Simulation summary

With the Bethe-Salpeter equation (on r2SCAN's bands, from G0W0's gap), we obtain for monoclinic LiH$_{3}$As$_{2}$O$_{7}$ (#12) a theoretical first bright exciton energy (based on the G0W0 gap) of 6.06 eV.

Calculations on cubic Rb(AsF$_{3}$)(BF$_{4}$) (#198) (gap: G0W0) with the Bethe-Salpeter equation (on r2SCAN's bands, from G0W0's gap) yield a theoretical first bright exciton energy (based on the G0W0 gap) of 8.12 eV.

With the Bethe-Salpeter equation (on r2SCAN's bands, from G0W0's gap), we obtain for monoclinic S$_{3}$O$_{8}$ (#8) (gap: G0W0) a theoretical first bright exciton energy (based on the G0W0 gap) of 5.54 eV.

Calculations on ferroelectric KH$_{2}$PO$_{4}$ (gap: G0W0) with the Bethe-Salpeter equation (on r2SCAN's bands, from G0W0's gap) yield a theoretical first bright exciton energy (based on the G0W0 gap) of 8.39 eV.

Calculations on farringtonite Mg$_{3}$(PO$_{4}$)$_{2}$ (gap: G0W0) with the Bethe-Salpeter equation (on r2SCAN's bands, from G0W0's gap) yield a theoretical first bright exciton energy (based on the G0W0 gap) of 8.38 eV.

Calculations on triclinic CsLiBe$_{2}$Cl$_{6}$ (#1) (gap: G0W0) with the Bethe-Salpeter equation (on r2SCAN's bands, from G0W0's gap) yield a theoretical first bright exciton energy (based on the G0W0 gap) of 8.58 eV.

Calculations on cubic K$_{3}$VS$_{4}$ (#217) (gap: G0W0) with the Bethe-Salpeter equation (on r2SCAN's bands, from G0W0's gap) yield a theoretical first bright exciton energy (based on the G0W0 gap) of 2.26 eV.

With the Bethe-Salpeter equation (on r2SCAN's bands, from G0W0's gap), we obtain for tetragonal K$_{2}$Ge$_{3}$O$_{7}$ (#113) (gap: G0W0) a theoretical first bright exciton energy (based on the G0W0 gap) of 5.03 eV.

Calculations on monoclinic HB$_{4}$O$_{5}$F$_{3}$ (#7) with the Bethe-Salpeter equation (on r2SCAN's bands, from G0W0's gap) yield a theoretical first bright exciton energy (based on the G0W0 gap) of 10.42 eV.

Calculations on o-P$_{2}$O$_{5}$ (gap: G0W0) with the Bethe-Salpeter equation (on r2SCAN's bands, from G0W0's gap) yield a theoretical first bright exciton energy (based on the G0W0 gap) of 8.39 eV.

With the Bethe-Salpeter equation (on r2SCAN's bands, from G0W0's gap), we obtain for NaInSi$_{2}$O$_{6}$ pyroxene (gap: G0W0) a theoretical first bright exciton energy (based on the G0W0 gap) of 6.53 eV.

Calculations on In2Al2Si3O10 (Fdd2) (gap: G0W0) with the Bethe-Salpeter equation (on r2SCAN's bands, from G0W0's gap) yield a theoretical first bright exciton energy (based on the G0W0 gap) of 4.88 eV.

With the Bethe-Salpeter equation (on r2SCAN's bands, from G0W0's gap), we obtain for trigonal Be(OH)$_{2}$ (#164) (gap: G0W0) a theoretical first bright exciton energy (based on the G0W0 gap) of 7.52 eV.

Calculations on rhombohedral KClO$_{3}$ (#160) (gap: G0W0) with the Bethe-Salpeter equation (on r2SCAN's bands, from G0W0's gap) yield a theoretical first bright exciton energy (based on the G0W0 gap) of 6.58 eV.

Calculations on hexagonal Cs$_{2}$SnGe$_{3}$O$_{9}$ (#176) (gap: G0W0) with the Bethe-Salpeter equation (on r2SCAN's bands, from G0W0's gap) yield a theoretical first bright exciton energy (based on the G0W0 gap) of 5.62 eV.

With the Bethe-Salpeter equation (on r2SCAN's bands, from G0W0's gap), we obtain for NaBa4B3N6 (Im-3m) a theoretical first bright exciton energy (based on the G0W0 gap) of 4.02 eV.

With the Bethe-Salpeter equation (on r2SCAN's bands, from G0W0's gap), we obtain for InAsF6 (R-3) (gap: G0W0) a theoretical first bright exciton energy (based on the G0W0 gap) of 6.17 eV.